Computed values

Crystal & Space group & Case & Method & Remark & Density of states within about 0.4 eV of the Fermi level [states/eV per atom] \\
\hline
Na1 Sn2 & C2/m & neutral interstitial sodium, periodic cell with 24 atoms & DFT (PBE) & - & 0.226 \\
rock-salt indium nitride & - & neutral interstitial boron, periodic cell with 32 atoms & DFT (PBE) & doubtful & 0.076 \\